Computed values

r2SCAN gives Ni substituted for Cu at the (211) twin boundary of the θ phase CuAl2 (solute concentration per unit boundary area: 1.36 nm⁻²) (remark: not checked against measurements; may include another fault beside the boundary) a minimum E_seg with respect to an equivalent bulk CuAl2 site (negative if bound) of -0.18 eV.